Calculated properties

optB86b-vdW gives a 5-layer stack of InSe in AbbA BccB CaaC BccB CaaC stacking (stacking listed bottom to top, anions in uppercase) (remark: not checked against measurements) an absolute VBM position (referenced to the vacuum above) of -5.565 eV and a conduction-band minimum (CBM) measured from the upper-surface vacuum level of -4.971 eV. DFT-r2SCAN gives a Ba–H defect pair (Ba_Hf–H_i) in baddeleyite-type hafnium(IV) oxide (total spin moment of 1 μB in the 0 charge state and 0 μB in the -1 charge state, with a metastable structure in the -1 charge state) (remark: one charge is never the lowest (negative U); the host also self-traps holes; from an extrapolated curve; such barriers missed their lab check, and real ones can be far lower) a classical h⁺ capture barrier (CCD curve crossing, q_initial = -1) of 0.01 eV and a ΔEb for h⁺ capture (Marcus), initial charge state -1 of 0.04 eV. HSE06 on r²SCAN geometries predicts that an O atom (bonded to 3 In and 1 Ga at 1.89 to 2.29 Å) in a-InGaZnO (In:Ga:Zn = 3:1:1) (pristine structure from quench run 6) (remark: such values missed their lab check; a learned potential made the glass; the sign means little, as η is near 1) has a ¹⁷O QCC (C_Q) of -2.33 MHz. transition-state theory on ωB97M-V//r²SCAN+rVV10 gives the reaction O-H* + O-WCl5* → (O)2WCl4* + HCl (later ligand exchange; following O-H* + WCl6 → O-WCl5* + HCl; the grafted W is bonded to one O of the surface) on amorphous SiO2 surface bearing 4.1 OH groups per nm² (in-plane supercell area 1.45 nm²) (remark: r2SCAN+rVV10 missed its lab check on barriers; may be largely strain; one patch of a glass that a learned potential made) a log10[k(100 °C)/s⁻¹] of -12.6, a log10[k(200 °C)/s⁻¹] of -7.4, a log10[k(300 °C)/s⁻¹] of -4.1 and a log10[k(400 °C)/s⁻¹] of -1.7. LAK on r²SCAN geometries gives an O atom (bonded to 1 In, 1 Ga and 2 Zn; 2.76 Å from the defect) at an O vacancy with one H 2.9 Å away (charge -1; as H on metal; the missing O was bonded to 1 In, 1 Ga and 2 Zn; the metals nearest to the vacant site are Ga at 1.7 Å, In at 1.9 Å, Zn at 2.2 Å, Zn at 2.3 Å and In at 3.6 Å) in a-InGaZnO (In:Ga:Zn = 3:2:1) (remark: such values missed their lab check; a learned potential made the glass; it may ionize in a larger cell; metals trap two of the electrons, and in HSE06 such forms are almost never as stable as charge +1) a ¹⁷O QCC (C_Q) of -4.09 MHz. DFT-r2SCAN predicts that an In atom (bonded to 5 O; 3.45 Å from the defect) at an O vacancy (charge +2; the missing O was bonded to 1 In and 3 Zn; nearest metals Zn at 2.2 Å, In at 2.3 Å, Zn at 2.3 Å, Zn at 2.5 Å and Zn at 3.3 Å) in non-crystalline In-Zn oxide of metal composition In:Zn = 1:5 (remark: not checked against measurements; a learned potential made the glass; without the cell's charged background, about 0.2 eV higher per unit of positive charge; with the core hole its sign may differ) has an initial-state In 1s core-level binding energy shift relative to the In average in the defect-free film of -0.06 eV and an initial-state In 1s core-level binding energy shift relative to the same atom in the defect-free structure of -0.16 eV. DFT-HSE06 predicts that a Si vacancy with added 3 H near the interface of SiO2 on 4H-SiC(11-20) (distance 2.3 Å from interface 1 into 4H-SiC) (remark: one site in one model) has a total spin moment in charge state +1 of 0.00 Bohr magnetons. ωB97M-V//ωB97X-D3(BJ) predicts that the gas-phase dissociation CrO2Et2⁻ → Cr(O)Et2 + O⁻ (remark: not checked against measurements; unsure, as CCSD(T) disagrees; the double hybrid and the other functionals disagree) has a 0 K dissociation energy of 6.09 eV. binary-encounter-Bethe (BEB) theory on G0W0 levels//ωB97X-D3(BJ) gives gaseous SeBr (name: selenium monobromide) (remark: this method missed its lab check) a peak electron-impact total ionization cross section (TICS) of 8.80 Å². B3LYP-D4/C-PCM gives the aqueous cleavage of the Sn-N bond of Sn(OH)3-NHSn(OH)3 (a cluster model of the oxidised surface of a nitride of Sn) by OH⁻ (3 further explicit waters, etchant at 1 mol/L, hydrolysis) (remark: this method missed its lab check; the metal has fewer neighbors than in many solids, so may react far more easily than its film; the metal may hold too few waters; ωB97M-V's barriers on metals are below measured ones; forms with a further bridge, which can be much lower, were left out) a Gibbs free energy increase at 25 °C between the two points that define the ωB97M-V barrier of 66.5 kJ mol⁻¹. ωB97M-V/SMD//B3LYP-D4 with no outer waters predicts that the water-solvated [In(CH2N5)2(OH)(H2O)3] complex (distorted octahedral, singlet, ligand bound by 2 ring N; ligand, in any protonation state: 5-aminotetrazolate) has a lowest Wiberg bond order from In to the ligand's ring N of 0.40, a highest Wiberg bond order from In to the ligand's ring N of 0.43, a Wiberg index W_In–OH of 0.55, a lowest Wiberg index between indium and an aqua ligand of 0.24 and a maximum indium–water bond order (Wiberg) of 0.27. HSE06 on r²SCAN+rVV10 geometries gives planar-constrained hexagonal h-GaN with 16.7% of the cations replaced by Sr and 16.7% by Sn (zero stress, one Ga32Sr8Sn8N48 special quasirandom structure (SQS)) (remark: this method missed its lab check) a calculated E_gap (counting any defect levels) of 1.4 eV. DFT-PBEsol gives a lone Ni adatom at a square-microfaceted A step on Ti(0001) a dNN(Ti) at the step foot of 2.35 Å and an absolute Hirshfeld spin moment at the foot of the step of 0.00 Bohr magnetons. HSE06 ΔSCF on r²SCAN+rVV10 geometries gives a C atom (in C6H18N3Sn; bonded to 3 H and N; one of 6 alike) of the adsorbed product of the step O-H* + Sn(NMe2)4 → O-Sn(NMe2)3* + HNMe2 on Si(100)-(2×1), with one OH and one H on each dimer, and every OH on the same side of the row (coverage 0.85 per nm²) (remark: not checked against measurements; the surface is metastable, as it has a lower form; the product may have lower forms) a C 1s binding energy shift with respect to C bound to 3 H and one N in gas-phase TDMASn of -0.31 eV. DFT-HSE06 gives a Ga vacancy near the interface of SiO2 on the polar faces of Al0.25Ga0.75N (0.8 Å into the Al0.25Ga0.75N from interface 1, the metal face, (0001), of Al0.25Ga0.75N against SiO2, at a site bonded to 3 N + 1 O) (remark: one site in one model; one charge is only metastable; the defect moves or rebonds away from this site; includes a wider rearrangement of the stack; not converged with the cell's size; this method missed its lab check) a thermodynamic charge-state transition energy (+4/+3) from the valence band top of Al0.25Ga0.75N of -0.27 eV, a (+4/+3) charge transition level below the CBM of Al0.25Ga0.75N of 3.99 eV, a thermodynamic transition level ε(+4/+3) relative to the valence band maximum of amorphous SiO2 of 0.71 eV and an E_CBM(a-SiO2) − ε(+4/+3) of 6.77 eV. PBEsol ΔSCF on r²SCAN+rVV10 geometries predicts that a Cl atom (bonded to Al of the surface) of reacted SiHCl3 (split into Cl2HSi (on Al) and Cl (on Al)) on Al(111) (clean surface) (adsorbate coverage of 0.91 per nm²) (remark: not checked against measurements; other products may be lower) has a Cl 2p3/2 binding energy shift relative to Cl bonded to Si in gas-phase SiHCl3 (work function of the adsorbate-free surface added) of -4.24 eV. ωB97M-V/SMD//B3LYP-D4 with no outer waters gives [Fe(C7H6N2)(H2O)5]3+ in water (octahedral, sextet, ligand bound by 1 ring N, protonated at ring N; ligand, in any protonation state: benzimidazole) a Fe–N(ring) Wiberg bond index of 0.37, a lowest Wiberg index between iron and an aqua ligand of 0.21 and a maximum iron–water bond order (Wiberg) of 0.25. DFT-r2SCAN predicts that niobium disilicide in P6222 (C40, [01-10](0001) shear, all other σij = 0) has a strain along the plane normal under 19.7% shear of 1.9 %, a strain along the plane normal under 20.4% shear of 2.0 %, a strain along the plane normal under 21% shear of 2.1 %, a strain along the plane normal under 21.4% shear of 2.0 %, a strain along the plane normal under 21.9% shear of 2.0 % and a strain along the plane normal under 22.8% shear of 1.9 %. DFT-r2SCAN predicts that the (44-81) twin boundary in WC-type TaN (remark: not checked against measurements; a lower structure may exist) has a W_sep of 4.23 J m⁻². PBE0-D3(BJ)//ωB97X-D3(BJ) gives the pre-reactive complex for the protonolysis reaction Ru(OH)Cl(CO)3 + H2O → Ru(OH)2(CO)3 + HCl in the gas phase (spin-zero state) (remark: not checked against measurements) a H(298 K) − ΣH(free reactants, 298 K) of -90.7 kJ mol⁻¹. G0W0@ωB97X-D3(BJ)//ωB97X-D3(BJ) gives gaseous Se(CF3)2 (name: bis(trifluoromethyl)selenium) a vertical ionization energy from occupied level 7 (counted from the HOMO, degenerate levels as one) of 17.5 eV and a vertical ionization energy from occupied level 8 (counted from the HOMO, degenerate levels as one) of 18.6 eV. DFT-HSE06 predicts that a C–vacancy defect pair (CO–VO) in corundum (aluminum(III) oxide) (total spin moment of 0 μB in the +2 charge state and 1 μB in the +1 charge state, with a metastable structure in the +2 charge state) (remark: a lower electronic state was found; such energies were too low in their lab check) has a vertical photoluminescence energy for electron capture at charge +2 of 2.14 eV, a vertical optical ionization energy, electron to the conduction band, initial charge state +1 of 6.90 eV, a vertical emission energy for radiative hole capture at charge state +1 of 1.21 eV and a vertical photoionisation energy for hole release from charge state +2 of 5.98 eV. DFT-r2SCAN predicts that a free-standing 0.69 nm thick (100) film of Al2Sc in Fd-3m (7 atomic layers, both faces Al-terminated, 300 K, current along the less conductive in-plane <110> axis, by projection on atomic spheres) (remark: the relaxation wasn't fully converged; magnetic here, unlike the bulk, perhaps spuriously; functionals differ widely on its moments) has a layer-resolved ballistic conductance fraction (layer 1 from the top, Al plane) of 9.0 %, a layer-resolved ballistic conductance fraction (layer 2 from the top, Sc plane) of 21.1 %, a layer-resolved ballistic conductance fraction (layer 3 from the top, Al plane) of 5.1 %, a layer-resolved ballistic conductance fraction (layer 4 from the top, Sc plane) of 25.6 %, a layer-resolved ballistic conductance fraction (layer 5 from the top, Al plane) of 5.0 % and a layer-resolved ballistic conductance fraction (layer 6 from the top, Sc plane) of 27.4 %. r²SCAN-D4/SMD//B3LYP-D4 with no outer waters predicts that the aqueous conversion of [Sr(H3SiO4)(OH)(H2O)6] (distorted dodecahedral, singlet, ligand bound by 1 OH, protonated at O ×2 and coordinated O) to [Sr(H3SiO4)(OH)(H2O)5] (pentagonal bipyramidal, singlet, ligand bound by 1 O, protonated at O ×3) (balanced by liquid water; ligand, in any protonation state: silicate) (remark: not checked against measurements) has a standard free energy change ΔG° at 25 °C of 0.7 kJ mol⁻¹. rev-vdW-DF2 with HSE06 band edges gives Si replacing S (SiS) in ordered GeSe0.75S0.25 in P-1 (ordered structure, atoms exchanged with the bulk elements) (remark: not checked against measurements) a defect formation energy E^f for a mid-gap Fermi level of 2.35 eV and a stable charge state q at midgap EF of -2 e. DFT-r2SCAN predicts that a regular Si-Si bond with added H and F near the interface of Si4O5N2 on Si(001) (distance from interface 1 into the Si: 1.0 Å) (remark: one site in one model; this method missed its lab check) has a silicon-hydrogen bond length, charge state 0 of 1.501 Å, a harmonic Si-H stretch frequency at charge 0 of 2105 cm-1, a Si-H stretching-mode wavenumber including anharmonicity, charge state 0 of 2028 cm-1, a harmonic Si-D stretch wavenumber at charge state 0 of 1515 cm-1 and a ν_anh(Si-D), charge 0 of 1474 cm-1. LAK on r²SCAN geometries gives an In atom (bonded to 6 O; 2.67 Å from the defect) at interstitial H (charge -1; as a hydroxyl; nearest metals In at 2.7 Å, In at 2.8 Å, Zn at 2.9 Å, In at 3.2 Å and In at 3.3 Å) in a-InGaZnO (In:Ga:Zn = 10:1:1) (remark: such values missed their lab check, which had only other elements; a learned potential made the glass; it may ionize in a larger cell; metals trap two of the electrons, and in HSE06 such forms are almost never as stable as charge +1) a ¹¹⁵In nuclear quadrupole coupling constant (C_Q) of 182 MHz. PBEsol on HSE06 geometries predicts that Se replacing O (SeO) in baddeleyite (zirconium(IV) oxide) (charge -1, spin 1/2, on the O site with 3 Zr at a mean 2.09 Å, about C1 symmetry, nucleus: Zr with 7 O at 2.06 to 2.29 Å, 3.13 Å from the atom with the most spin) (remark: hardly checked against measurements for such a metal; much of the isotropic part may be the PAW potential's error; the isotropic part is numerically unsure by about 3 MHz; the orbital term is left out, and may be large; the isotropic part lacks core polarization) has an isotropic ⁹¹Zr HFCC of 21.1 MHz. PBEsol on r²SCAN geometries predicts that dissolved Bi in W2C in P-31m (rich limits set by the pure elements or spontaneous vacancies, ignoring other compounds) (remark: the same calculation in r2SCAN missed its lab check; this route is in doubt) has an equilibrium activation energy for diffusion by the W vacancy mechanism, relative to its most stable site (W-rich limit) of 3.95 eV and an activation energy for W-vacancy-mediated diffusion at equilibrium under C-rich conditions, referenced to the most stable site of 3.85 eV. ωB97X-D3(BJ) gives the transition state of the gas-phase ligand exchange Mo(CH2CHCH2)Cp(CO)2 + GeH4 → MoHCp(CO)2 + GeH3CH2CHCH2 (S = 0 pathway, step 1 of 2) an imaginary frequency ν‡ (absolute value) of 99 cm-1 and a q_Hirshfeld (first reactant fragment) of -0.03 e. RPBE//rev-vdW-DF2 predicts that AlHF2* → AlHF* + F* on the Al-terminated Ni2Al3(10-11) surface (remark: this method puts whole depositions too far uphill) has a ΔrE for separately adsorbed species of 0.03 eV. DFT-PBEsol predicts that interfacial diffusion of Ag at the Cu(111)/β-Si3N4(0001) coincidence interface (coincidence-site match of 9:1 surface cells, θ = 0°, Si3N4 strain -0.3%, -0.3%) (remark: the same calculation in r2SCAN missed its lab check; an idealized interface; may depend on the cell's width) has a migration energy of the Ag interstitial or interstitialcy along [-101] of 2.28 eV and a migration energy of the Ag interstitial or interstitialcy along [1-21] of 2.28 eV.